{"compound": "InAu3Mg2Ac3", "space_group": "Amm2", "method": "r2SCAN", "G [GPa]": 22, "tensile modulus [GPa]": 59}